r2SCAN+U gives tetragonal spinel cobalt manganite a ρ_calc of 5.07 g/cm3 and an energy relative to competing phases of -29 meV per atom.

r2SCAN gives O3-type sodium thiochromite (space group R3̄m) a ρ_calc of 3.23 g/cm3, an energy relative to competing phases of -106 meV per atom and a cohesive energy of the solid of 3.89 eV atom⁻¹. Measurements on it find a density of 3.3 g/cm³ (caswellsilverite, calculated from cell, X-ray).